Simulation summary

Formula  Space group  Case  Method  Remark  net magnetic moment μ [μB per atom]
Fe4IrAl5  P4/mmm  (110) surface, 6.1 Å film  HISS  -  0.99
tetragonal SmSF  #129  (100) surface, 5.8 Å thin film  PBEsol  -  1.67
monoclinic Mg2VBr6  #12  two-dimensional crystal, 1L  TASK  -  0.33
Pu4Bi3Sb  Pm-3m  -  PBEsol+SOC  -  2.37
tetragonal TaCo8  #139  (110) surface, 10.6 Å thin film  PBEsol  -  1.17
tetragonal Rh2CoSn  #139  (100) surface, 6.0 Å thin film  LDA  -  0.57
orthorhombic UPb2  #65  (100) surface, 4.5 Å thin film  r2SCAN  -  0.90
tetragonal Cs4RuO4  #87  (001) surface, 11.8 Å thin film  PBEsol  not the ground state  0.22
hexagonal TaCrAlC  #187  -  HSE06  -  0.54
tetragonal IrCoAl2  #123  -  HSE06  -  0.14
KFeCl4  P21/c  (001) surface, 4.9 Å film  HSEsol  -  0.83
MnAl2Ge  -  (001) surface slab, ≈8-Å-thick layer with the outermost Al substituted by In, indices in the ordered crystal's lattice basis  r2SCAN  -  0.79
FePd5  -  (010) surface slab, roughly 11 Å in thickness, outermost Pd sites occupied by Ni  PBEsol  -  0.92
monoclinic LiAg3Ru2O6  #12  (010) surface, 8.9 Å thin film  LDA  -  0.16
Fe4Co4Ni5  I4/m  (100) surface, 13.4 Å film  r2SCAN  -  1.77
CoPtCu4  P-3m1  -  HSE06  -  0.33